DFT results

PBEsol predicts that orthorhombic BaBrCl (space group Pnma) (remark: without LO-TO splitting) has a highest-frequency Γ mode without LO–TO splitting of 166 cm^-1.